When a surface In atom (bonded to 2 F and 4 O; 2.1 Å below the surface's top heavy atom; one of 7 alike) of fluorinated (111) face of bixbyite-structured In₂O₃ carrying 10.1 fluorine atoms per square nanometer is calculated with PBEsol ΔSCF on r²SCAN+rVV10 geometries (remark: its lab check passed, but had no case like this; one of several forms of this termination; its calibration, in a metal, may not carry over), the In 3d5/2 BE (vs. E_vac, one-point calibration to experiment) is 451.01 eV.
We ran r²SCAN ΔSCF on r²SCAN+rVV10 geometries on a surface In atom (bonded to 3 O, and to N of the adsorbate; 0.7 Å below the adsorbate-free surface's top heavy atom) beside intact adsorbed SiH3(NiPr2) on bare amorphous InGaZnO4 (coverage 0.86 per nm²) (remark: its lab check passed, but had no case like this; one small patch, and a learned potential made the glass; partly dissociated, with a bond stretched by over 18%; its calibration, in a metal, may not carry over; at best metastable, as a reacted form is lower; a bond of the surface opens) and found that its binding energy E_b of the indium 3d5/2 level with respect to the vacuum level of the surface without adsorbates (calibrated to one measured line) is 451.00 eV.